Compound & Space group & Case & Theory & Result \\
\hline
tetragonal Pt$_{2}$Be & I4/mmm & - & PBE & net magnetic moment 0.00 μB/atom \\
Ba(OH)2 & Pnma & - & r2SCAN+rVV10 & net magnetic moment 0.00 μB/atom \\
LuRh & Pm-3m & - & PBE & net magnetic moment 0.00 μB/atom \\
rhombohedral NaYTe$_{2}$ & R-3m & - & r2SCAN+rVV10 & density 4.87 g/cm³; energy above competing phases -111 meV/atom; cohesive energy 4.19 eV/atom \\
CCH|Si1Ge3Si1|H at +2.1% strain with 4×10¹² holes per cm² & - & - & r2SCAN & Stark shift of the gap -34 meV; gate voltage 0.914 V; capacitance-equivalent thickness 2.24 nm \\
tetragonal Ca$_{2}$Ir & I4/mcm & (211) slab & PBE & work function 2.97 eV \\
orthorhombic Ni$_{2}$RuZnGa$_{2}$ & Cmmm & - & r2SCAN & net magnetic moment 0.00 μB/atom \\
CsGe₄LaRh₄ & P4/nmm, #129 & - & r2SCAN & formation energy -0.72 eV/atom \\